{"formula": "TiVFeCo", "sg": "F-43m", "case": "(110) surface, 8.2 Å film", "xc": "r2SCAN", "remark": "doubtful", "surface energy [J m⁻²]": 2.31}
{"formula": "rhombohedral HgZnS2(11-20) surface", "sg": "No. 160", "case": "7.9 Å thin film", "xc": "LDA", "remark": "doubtful: it includes the strain energy of another functional's geometry", "surface energy [J m⁻²]": 0.49}
{"formula": "orthorhombic RbBeF3(001) surface", "sg": "No. 19", "case": "6.3 Å thin film", "xc": "r2SCAN", "surface energy [J m⁻²]": 0.16}
{"formula": "monoclinic IrP2(010) surface", "sg": "No. 14", "case": "11.6 Å thin film", "xc": "rev-vdW-DF2", "remark": "doubtful: it includes the strain energy of another functional's geometry", "surface energy [J m⁻²]": 2.07}
{"formula": "tetragonal MnPd4Al5(101) surface", "sg": "No. 123", "case": "11.8 Å thin film", "xc": "LDA", "remark": "doubtful: it includes the strain energy of another functional's geometry", "surface energy [J m⁻²]": 2.31}
{"formula": "Pu2O3", "sg": "P-3m1", "case": "(0001) surface, 11.7 Å film", "xc": "LDA+U", "remark": "doubtful: it includes the strain energy of another functional's geometry", "surface energy [J m⁻²]": 1.20}
{"formula": "trigonal InAl3PAs3(11-20) surface", "sg": "No. 156", "case": "8.1 Å thin film", "xc": "HSE06", "surface energy [J m⁻²]": 0.62}
{"formula": "ferroelectric orthorhombic HfO2(110) surface", "case": "7.2 Å thin film", "xc": "r2SCAN", "surface energy [J m⁻²]": 1.70}
{"formula": "tetragonal Ta2MoPd(110) surface", "sg": "No. 123", "case": "4.6 Å thin film", "xc": "EAM (force field)", "surface energy [J m⁻²]": 1.86}
{"formula": "orthorhombic Nb5Ru6Pt(001) surface", "sg": "No. 71", "case": "12.7 Å thin film", "xc": "r²SCAN+SOC", "remark": "doubtful: it includes the strain energy of another functional's geometry", "surface energy [J m⁻²]": 2.64}
{"formula": "monoclinic Hf2Ti3Ge4(010) surface", "sg": "No. 14", "case": "3.4 Å thin film", "xc": "HSE06", "remark": "doubtful: it includes the strain energy of another functional's geometry", "surface energy [J m⁻²]": 2.22}
{"formula": "tetragonal TlCuF3(100) surface", "sg": "No. 140", "case": "11.9 Å thin film", "xc": "PBEsol", "surface energy [J m⁻²]": 0.28}
{"formula": "FeNi5", "sg": "Cmmm", "case": "(010) surface, 10.4 Å film", "xc": "LDA", "remark": "doubtful: it includes the strain energy of another functional's geometry", "surface energy [J m⁻²]": 3.15}
{"formula": "monoclinic CuP2(001) surface", "sg": "No. 14", "case": "3.4 Å thin film", "xc": "r2SCAN", "surface energy [J m⁻²]": 0.98}
{"formula": "rhombohedral CuIrS2(11-20) surface", "sg": "No. 166", "case": "14.3 Å thin film", "xc": "PET-OMat-S (machine-learned potential)", "surface energy [J m⁻²]": 0.89}
{"formula": "orthorhombic Hf2Nb2CN2(100) surface", "sg": "No. 44", "case": "4.4 Å thin film", "xc": "HSE03", "remark": "doubtful: it includes the strain energy of another functional's geometry", "surface energy [J m⁻²]": 1.74}